monoclinic Sr2RuNbO6 (C2/m, no. 12), under uniaxial strain of +1% in the [010] direction by SevenNet-0 (machine-learned potential) => energy relative to the unstrained cell 0.558 meV/atom, uniaxial stress, positive in tension 1.367 GPa
monoclinic ordered Ba0.5Sr0.5Ga2Te4 (C2, no. 5), +1.5% [001] uniaxial strain, lateral dimensions fixed by PET-OMat-S (machine-learned potential) => energy relative to the unstrained cell 0.877 meV/atom, uniaxial stress, positive in tension 0.515 GPa
stannite Cu2ZnSnSe4, biaxially strained by -1.6% in the (110) plane by PBEsol => energy relative to the unstrained cell 4.180 meV/atom, mean in-plane stress, positive in tension -1.790 GPa
Ge5SiN8 (Pm), +2% biaxial strain in the (100) plane, other dimensions held by PET-OMAD-S (machine-learned potential) => energy relative to the unstrained cell 13.13 meV/atom, mean in-plane stress, positive in tension 8.380 GPa
tetragonal ordered TiTa0.5Nb0.5Ru2 (P4/mmm, no. 123), biaxially strained by +2.4% in the (001) plane by PBE (remark: doubtful) => energy relative to the unstrained cell 14.78 meV/atom
cubic perovskite LaAlO3, under uniaxial strain of +1% in the [110] direction by PBE => energy relative to the unstrained cell 1.090 meV/atom, uniaxial stress, positive in tension 3.175 GPa
tetragonal ordered Sn0.1Si0.4Ge0.5 (I-4m2, no. 119), biaxially strained by -1.5% in the (001) plane by PET-OMAD-S (machine-learned potential) => energy relative to the unstrained cell 3.572 meV/atom, mean in-plane stress, positive in tension -1.740 GPa
CsNiCl3-type CsCdBr3, +2% [11-20] uniaxial strain, lateral dimensions fixed by PBE+D3(BJ) => energy relative to the unstrained cell 1.254 meV/atom, uniaxial stress, positive in tension 0.556 GPa
CuPt-ordered Ga2PAs (R3m), -0.75% biaxial strain in the (11-20) plane by GFN1-xTB (tight binding) => energy relative to the unstrained cell 1.049 meV/atom, mean in-plane stress, positive in tension -0.970 GPa
orthorhombic ZrGeTe4 (Cmc21, no. 36), under uniaxial strain of -3.6% in the [001] direction by r2SCAN+D3(BJ) => energy relative to the unstrained cell 8.598 meV/atom, uniaxial stress, positive in tension -2.543 GPa
rhombohedral ordered GaAs0.8Sb0.2 (R3m, no. 160), biaxially strained by -2% in the (10-10) plane by vdW-DF-C09 => energy relative to the unstrained cell 7.814 meV/atom, mean in-plane stress, positive in tension -2.645 GPa
Hf2Ti3N5 (C2/m), +2% biaxial strain in the (001) plane by r²SCAN (remark: doubtful) => energy relative to the unstrained cell 13.79 meV/atom
monoclinic InGaS3 (C2/m, no. 12), biaxially strained by +0.5% in the (001) plane by r²SCAN => energy relative to the unstrained cell 0.395 meV/atom, mean in-plane stress, positive in tension 0.692 GPa
FePtNi2 (Pmma), +1.5% biaxial strain in the (100) plane by PET-OMat-S (machine-learned potential) => energy relative to the unstrained cell 6.338 meV/atom, mean in-plane stress, positive in tension 5.360 GPa
CoPtNi2Si4 (Pm), -2% biaxial strain in the (001) plane by SevenNet-l3i5 (machine-learned potential) => energy relative to the unstrained cell 6.468 meV/atom, mean in-plane stress, positive in tension -4.144 GPa
tetragonal PbGeC2 (P-4m2, no. 115), under uniaxial strain of -1% in the [110] direction by PBE => energy relative to the unstrained cell 0.726 meV/atom, uniaxial stress, positive in tension -1.478 GPa
trigonal SnGe6Pb (P3m1, no. 156), biaxially strained by +1.5% in the (0001) plane by LDA (remark: doubtful) => energy relative to the unstrained cell 4.306 meV/atom
monoclinic ordered Pb3Hg0.5Zn0.5Se4 (P2/m, no. 10), biaxially strained by -1.2% in the (001) plane by GFN1-xTB (tight binding) => energy relative to the unstrained cell 1.981 meV/atom, mean in-plane stress, positive in tension -1.044 GPa
cubic vacancy-ordered double perovskite Rb2SnI6, biaxially strained by -2.4% in the (001) plane by PBE => energy relative to the unstrained cell 1.822 meV/atom, mean in-plane stress, positive in tension -0.258 GPa
InGa2AlSb4 (Pmm2), -1.5% uniaxial strain along [100] by r²SCAN => energy relative to the unstrained cell 1.732 meV/atom, uniaxial stress, positive in tension -1.233 GPa
hexagonal-diamond Ge (P63/mmc, no. 194), under biaxial strain of +3.6% in the (10-10) plane, other dimensions fixed by r²SCAN => energy relative to the unstrained cell 31.10 meV/atom, mean in-plane stress, positive in tension 5.508 GPa
monoclinic Mg3Al2N4 (C2/c, no. 15), under uniaxial strain of +2.4% in the [100] direction by PBEsol => energy relative to the unstrained cell 2.023 meV/atom, uniaxial stress, positive in tension 2.480 GPa
BaCd4La (F-43m), -0.75% uniaxial strain along [001] by PET-OMAD-S (machine-learned potential) => energy relative to the unstrained cell 0.242 meV/atom, uniaxial stress, positive in tension -0.386 GPa
orthorhombic ordered In0.4Ga0.4Al0.2Sb (Imm2, no. 44), biaxially strained by +3% in the (001) plane by SevenNet-l3i5 (machine-learned potential) => energy relative to the unstrained cell 8.942 meV/atom, mean in-plane stress, positive in tension 1.460 GPa
orthorhombic PdAuSn8 (C222, no. 21), under biaxial strain of +2% in the (001) plane, other dimensions fixed by PBEsol (remark: doubtful) => energy relative to the unstrained cell 8.429 meV/atom
T1-phase NaNbO3, biaxially strained by -1.5% in the (001) plane by PET-MAD-S 1.6 (machine-learned potential) => energy relative to the unstrained cell 5.021 meV/atom, mean in-plane stress, positive in tension -4.521 GPa
delta-HfN, biaxially strained by -1% in the (001) plane by PET-OMat-S (machine-learned potential) => energy relative to the unstrained cell 4.369 meV/atom, mean in-plane stress, positive in tension -6.181 GPa
hexagonal BAs (P63/mmc, no. 194), under uniaxial strain of +3% in the [11-20] direction by LDA => energy relative to the unstrained cell 15.27 meV/atom, uniaxial stress, positive in tension 9.106 GPa
trigonal InGa3Al2As6 (P3m1, no. 156), biaxially strained by +1% in the (11-20) plane by GFN1-xTB (tight binding) => energy relative to the unstrained cell 1.557 meV/atom, mean in-plane stress, positive in tension 1.091 GPa
orthorhombic Hf2ZrNbO8 (Amm2, no. 38), biaxially strained by +0.5% in the (010) plane by PBEsol => energy relative to the unstrained cell 0.372 meV/atom, mean in-plane stress, positive in tension 1.483 GPa
trigonal CaCd2P2 (P-3m1, no. 164), under uniaxial strain of -1.6% in the [11-20] direction by MACE-MPA-0 (machine-learned potential) => energy relative to the unstrained cell 1.579 meV/atom, uniaxial stress, positive in tension -1.381 GPa
NbAs (I41md), -1% biaxial strain in the (001) plane by PET-OMAD-S (machine-learned potential) => energy relative to the unstrained cell 2.785 meV/atom, mean in-plane stress, positive in tension -2.619 GPa